First-principles data

Crystal & Symmetry & Theory & Re ε$_r$ at 633 nm wavelength & Imaginary part of the dielectric function at 633 nm \\
\hline
LaYPd$_2$As$_2$ & P-3m1 & r²SCAN & 8.5 & 23 \\